{"compound": "trigonal ordered SnTe0.25S1.75", "space_group": "P3m1", "system": "under biaxial strain of +3% in the (0001) plane, other dimensions fixed", "method": "r²SCAN+D3(BJ)", "hole mass (harmonic mean over directions) [m_e]": 2.376, "energy relative to the unstrained cell [meV/atom]": 19.82, "mean in-plane stress, positive in tension [GPa]": 4.035}
{"compound": "orthorhombic NbKO3", "system": "7.5 GPa", "method": "mTASK", "remark": "doubtful", "hole mass (harmonic mean over directions) [m_e]": 1.467}
{"compound": "K2NaLaF6", "space_group": "P4/mbm", "method": "MS1", "remark": "doubtful", "hole mass (harmonic mean over directions) [m_e]": 4.807}
{"compound": "rhombohedral VS2H", "space_group": "R3m", "system": "+2% uniaxial strain parallel to [1-100]", "method": "r2SCAN", "hole mass (harmonic mean over directions) [m_e]": 1.475}